{"compound": "perovskite-phase BaSnO3", "system": "film orientation: (111), biaxial strain: -2%, SG: C2/c", "method": "DFT (PBEsol)", "remark": "not checked against measurements; its symmetry isn't settled", "strain energy relative to the stress-free cell [meV per formula unit]": 53.8, "mean in-plane stress (positive if tensile) [GPa]": -6.4}
{"compound": "corundum (aluminum(III) oxide)", "system": "hydrogen interstitial next to chlorine at the oxygen position, charge +2, atom: Cl with 3 Al at 2.13 to 2.23 Å and 6 O at 2.64 to 2.71 Å, part of the defect", "method": "PBEsol ΔSCF on r2SCAN geometries", "remark": "such values missed their lab check, which had only other elements", "core-level Cl 2p binding-energy shift (relative to Cl on O's site at charge +1) [eV]": -0.51}
{"compound": "gaseous MgH(OEt)⁻", "system": "doublet, anion of: ethoxohydridomagnesium", "method": "ωB97X-D3(BJ)", "Mg-H distance (center to ligand) [Å]": 1.778, "Mg-O distance [Å]": 1.870, "H-Mg-O angle [degrees]": 121}
{"compound": "adsorbed Pt(CH3)2 on Pt(111)", "method": "optB88-vdW//rev-vdW-DF2", "remark": "the same calculation in rev-vdW-DF2 missed its lab check", "formation energy (against Pt(s), CH4(g) and H2(g)) [eV]": 1.27}